Computed values

Calculations on an N atom (in FN; bonded to F, and to 3 Ru of the surface) of reacted NF3 (split into FN (on Ru) and 2 × F (on Ru)) on (0001) face of ruthenium with 25% of its hcp hollows filled by oxygen in a 2×2 superstructure (adsorbed at an areal density of 0.99/nm²) with r2SCAN+rVV10 (remark: other products may be lower) yield an interatomic distance between bonded N and F atoms of 1.40 Å, a shortest N–Ru bond length to the surface of 1.97 Å, a longest adsorbate–surface N–Ru bond of 1.99 Å and a height above the topmost non-hydrogen atom of the adsorbate-free surface of 0.1 Å.